Compound  Space group  Theory  Cell parameter a [Å]  Unit-cell edge length c [Å]  Mass density [g/cc]  Average nearest-neighbour interatomic distance [Å]
Cu4TiSc  P4/mmm  PBEsol  3.189  8.124  6.972  2.596
HfZrS3Te  P3m1  r2SCAN+rVV10  3.726  12.24  5.565  2.609